First-principles data

Calculations on InGaPAs (P$\bar{4}$m2, No. 115) (ε$_{biax}$ = -2.4% in the (110) plane) with PBE yield an out-of-plane strain ε$_{⊥}$ for the (110) orientation of 2.264 %.

Calculations on Y$_{3}$Si$_{6}$N$_{11}$ (P4bm, No. 100) (ε$_{biax}$ = -0.75% in the (110) plane) with PBEsol yield an out-of-plane strain ε$_{⊥}$ for the (110) orientation of 0.261 %.

Calculations on Pt$_{6}$AgIn intermetallic (P4/mmm, No. 123) (ε$_{biax}$ = -2% in the (110) plane) with r2SCAN yield an out-of-plane strain ε$_{⊥}$ for the (110) orientation of 2.940 %.

With LDA, we obtain for anti-K2NiF4-type Ca$_{4}$P$_{2}$O (ε$_{biax}$ = +0.75% in the (110) plane) an out-of-plane strain ε$_{⊥}$ for the (110) orientation of -0.459 %.

With PBEsol, we obtain for SrAl4 (I4/mmm) (-1.5% biaxial strain in the (110) plane) an out-of-plane strain ε$_{⊥}$ for the (110) orientation of 1.018 %.

With PBE, we obtain for VF$_{2}$Cl (P4/mmm, No. 123) (ε$_{biax}$ = +1.5% in the (110) plane) an out-of-plane strain ε$_{⊥}$ for the (110) orientation of -1.329 %.

With PBEsol, we obtain for WMoO6 (P4/nmm) (-0.5% biaxial strain in the (110) plane) an out-of-plane strain ε$_{⊥}$ for the (110) orientation of 0.115 %.

With PBEsol, we obtain for PtMn intermetallic (P4/mmm, No. 123) (ε$_{biax}$ = +1% in the (110) plane) (remark: not the ground state) an out-of-plane strain ε$_{⊥}$ for the (110) orientation of -1.113 %.

With LDA, we obtain for SmPd2Ga2 (#139) (-2% equibiaxial strain in (110)) an out-of-plane strain ε$_{⊥}$ for the (110) orientation of 3.370 %.

With PBEsol, we obtain for cristobalite-type BAsO$_{4}$ (ε$_{biax}$ = -0.75% in the (110) plane) an out-of-plane strain ε$_{⊥}$ for the (110) orientation of 0.478 %.

Calculations on Ba3TiO5 (I4/mcm) (+1% biaxial strain in the (110) plane) with PBE yield an out-of-plane strain ε$_{⊥}$ for the (110) orientation of -0.879 %.

Calculations on barium strontium titanium oxide (BaSrTi$_{2}$O$_{6}$) (P4/mmm, No. 123) (ε$_{biax}$ = +3.6% in the (110) plane) with PBEsol yield an out-of-plane strain ε$_{⊥}$ for the (110) orientation of -2.192 %.

Calculations on vanadium molybdenum carbide (VMoC$_{2}$) (P4/mmm, No. 123) (ε$_{biax}$ = +0.75% in the (110) plane) with PBE yield an out-of-plane strain ε$_{⊥}$ for the (110) orientation of -0.335 %.

Calculations on cadmium zinc sulfide (Cd$_{6}$ZnS$_{7}$) (I$\bar{4}$m2, No. 119) (ε$_{biax}$ = -1% in the (110) plane) with LDA yield an out-of-plane strain ε$_{⊥}$ for the (110) orientation of 1.464 %.

Calculations on lanthanum iridium silicide (LaIrSi$_{3}$) (I4mm, No. 107) (ε$_{biax}$ = -0.75% in the (110) plane) with r2SCAN yield an out-of-plane strain ε$_{⊥}$ for the (110) orientation of 0.636 %.

Calculations on Cs2CuInBr6 (I4/mmm) (-0.75% biaxial strain in the (110) plane) with PBE yield an out-of-plane strain ε$_{⊥}$ for the (110) orientation of 0.553 %.

With PBEsol, we obtain for copper manganese antimonide (CuMnSb) (I$\bar{4}$m2, No. 119) (ε$_{biax}$ = +1.5% in the (110) plane) an out-of-plane strain ε$_{⊥}$ for the (110) orientation of -1.815 %.

Calculations on rhenium molybdenum oxide (Re$_{2}$MoO$_{9}$) (P4/mmm, No. 123) (ε$_{biax}$ = +1.5% in the (110) plane) with LDA yield an out-of-plane strain ε$_{⊥}$ for the (110) orientation of -1.207 %.

Calculations on scandium vanadium thallium carbide (Sc$_{3}$V$_{3}$Tl$_{2}$C$_{2}$) (P$\bar{4}$m2, No. 115) (ε$_{biax}$ = +1% in the (110) plane) with PBE yield an out-of-plane strain ε$_{⊥}$ for the (110) orientation of -0.621 %.

With r2SCAN, we obtain for lanthanum rhodium germanide (LaRhGe$_{3}$) (I4mm, No. 107) (ε$_{biax}$ = -1.2% in the (110) plane) an out-of-plane strain ε$_{⊥}$ for the (110) orientation of 1.061 %.

Calculations on tetragonal ZrO$_{2}$ (ε$_{biax}$ = +2% in the (110) plane) with PBEsol yield an out-of-plane strain ε$_{⊥}$ for the (110) orientation of -0.842 %.

With PBE, we obtain for LiCu$_{3}$ intermetallic (I4/mmm, No. 139) (ε$_{biax}$ = -1% in the (110) plane) an out-of-plane strain ε$_{⊥}$ for the (110) orientation of 0.830 %.

With PBE, we obtain for RuCoPdSi6 (I4mm) (+3.6% biaxial strain in the (110) plane) an out-of-plane strain ε$_{⊥}$ for the (110) orientation of -4.262 %.

Calculations on strontium titanium niobium oxide (Sr$_{2}$TiNbO$_{6}$) (P4/mmm, No. 123) (ε$_{biax}$ = +0.8% in the (110) plane) with PBEsol yield an out-of-plane strain ε$_{⊥}$ for the (110) orientation of -0.410 %.